When monoclinic Tl3Ba2USe6 [C2/m, no. 12] is calculated with r²SCAN+rVV10, the density-of-states mass of conduction electrons is 7.4 m0, the Nc at 300 K is 5.1e+20 cm⁻³, the spacing of the two lowest conduction bands in the spin channel of the CBM is 0.00 eV, the effective hole mass is 4.2 m0, the density-of-states mass md* for holes is 4.3 m0 and the Nv at 300 K is 2.2e+20 cm⁻³.
When trigonal CaBr2·6H2O [P321, no. 150] is calculated with r²SCAN+rVV10, the density-of-states mass of conduction electrons is 0.42 m0, the Nc at 300 K is 6.8e+18 cm⁻³, the energy separation to the next conduction band is 2.03 eV, the effective hole mass is 1.6 m0, the density-of-states mass md* for holes is 5.8 m0 and the Nv at 300 K is 3.5e+20 cm⁻³.
When monoclinic PbNbF7 [P2_1/m, no. 11] is calculated with r²SCAN, the density-of-states mass of conduction electrons is 13 m0, the Nc at 300 K is 1.2e+21 cm⁻³, the energy separation to the next conduction band is 0.00 eV, the effective hole mass is 2.7 m0, the density-of-states mass md* for holes is 4.4 m0 and the Nv at 300 K is 2.3e+20 cm⁻³.
When stannite Cu2MnSnSe4 [I-42m] is calculated with r²SCAN, the density-of-states mass of conduction electrons is 0.082 m0, the Nc at 300 K is 5.9e+17 cm⁻³, the spacing of the two lowest conduction bands in the spin channel of the CBM is 1.22 eV, the effective hole mass is 1.0 m0, the density-of-states mass md* for holes is 1.6 m0 and the Nv at 300 K is 5.3e+19 cm⁻³.
We ran r²SCAN on CuF3 [R-3c] and found that its density-of-states mass of conduction electrons is 16 m0, its Nc at 300 K is 1.5e+21 cm⁻³, its spacing of the two lowest conduction bands in the spin channel of the CBM is 0.00 eV, its effective hole mass is 10 m0, its density-of-states mass md* for holes is 16 m0 and its Nv at 300 K is 1.6e+21 cm⁻³.
We ran r²SCAN+rVV10 on C10H16O5 [P1] and found that its density-of-states mass of conduction electrons is 1.5 m0, its Nc at 300 K is 4.6e+19 cm⁻³, its energy separation to the next conduction band is 1.08 eV, its effective hole mass is 7.7 m0, its density-of-states mass md* for holes is 9.2 m0 and its Nv at 300 K is 7e+20 cm⁻³.
We ran r²SCAN on monoclinic Na2ScInSe4 [P2/m, no. 10] and found that its density-of-states mass of conduction electrons is 0.50 m0, its Nc at 300 K is 9e+18 cm⁻³, its energy separation to the next conduction band is 1.34 eV, its effective hole mass is 0.84 m0, its density-of-states mass md* for holes is 3.8 m0 and its Nv at 300 K is 1.9e+20 cm⁻³.
We ran r²SCAN on Na2AgF4 [P21/c] and found that its density-of-states mass of conduction electrons is 26 m0, its Nc at 300 K is 3.3e+21 cm⁻³, its spacing of the two lowest conduction bands in the spin channel of the CBM is 0.00 eV, its effective hole mass is 28 m0, its density-of-states mass md* for holes is 27 m0 and its Nv at 300 K is 3.5e+21 cm⁻³.
When triclinic OsTe2Cl12 [P-1, no. 2] is calculated with r²SCAN+rVV10, the density-of-states mass of conduction electrons is 9.8 m0, the Nc at 300 K is 7.6e+20 cm⁻³, the spacing of the two lowest conduction bands in the spin channel of the CBM is 0.03 eV, the effective hole mass is 4.6 m0, the density-of-states mass md* for holes is 5.3 m0 and the Nv at 300 K is 3.1e+20 cm⁻³.
When monoclinic NdCuMgSe3 [P2_1/m, no. 11] is calculated with r²SCAN, the density-of-states mass of conduction electrons is 0.51 m0, the Nc at 300 K is 9.1e+18 cm⁻³, the energy separation to the next conduction band is 0.38 eV, the effective hole mass is 1.1 m0, the density-of-states mass md* for holes is 2.9 m0 and the Nv at 300 K is 1.2e+20 cm⁻³.
We ran r²SCAN+rVV10 on orthorhombic SrLaAgSe3 [Pnma, no. 62] and found that its density-of-states mass of conduction electrons is 1.0 m0, its Nc at 300 K is 2.5e+19 cm⁻³, its energy separation to the next conduction band is 0.11 eV, its effective hole mass is 1.4 m0, its density-of-states mass md* for holes is 1.8 m0 and its Nv at 300 K is 6e+19 cm⁻³.
When Rb2Ag3Cl5 [C2/m] is calculated with r²SCAN+rVV10, the density-of-states mass of conduction electrons is 0.45 m0, the Nc at 300 K is 7.7e+18 cm⁻³, the energy separation to the next conduction band is 1.87 eV, the effective hole mass is 2.5 m0, the density-of-states mass md* for holes is 7.8 m0 and the Nv at 300 K is 5.4e+20 cm⁻³.